First-principles data

Compound & Space group & Case & Functional & Cell volume per atom [Å³/atom] \\
\hline
hexagonal Al1 C4 Si1 Zr6 & No. 187 & - & PBEsol & 15 \\
NbMoO4 & Cmmm & - & PBE+U & 12 \\
monoclinic Nb1 O5 Ta1 & No. 10 & under biaxial strain of -2.4% in the (001) plane & r2SCAN & 17 \\
orthorhombic Cr1 Si6 Ti2 & No. 21 & - & PBE & 13 \\